Computed values

Calculations on Cs2CuI6Mn (I4/mmm) with r2SCAN+U+rVV10 yield a nearest-neighbour Cu–I distance of 2.67 Å, a nearest-neighbour Mn–I distance of 2.73 Å and a nearest-neighbour Cs–I distance of 3.99 Å.
Calculations on Cu4Ga2Li3 (P-3m1) with r2SCAN meta-GGA yield a nearest-neighbour Cu–Ga distance of 2.51 Å and a nearest-neighbour Li–Cu distance of 2.52 Å.